First-principles data

When the Sr_Rb defect in RbK2Bi [Fm-3m, #225] (1 of 8 replaced) is calculated with HSE06 (remark: doubtful), the net spin magnetization integrated over the cell is 1 μB.

When Pb substituting for In (site 2 of 3) in BiIn3Se6 [P21/m] (1 in 12) is calculated with r2SCAN (remark: doubtful), the net spin magnetization integrated over the cell is 0.333 μB and the max. atomic spin moment ms is 0.053 μB.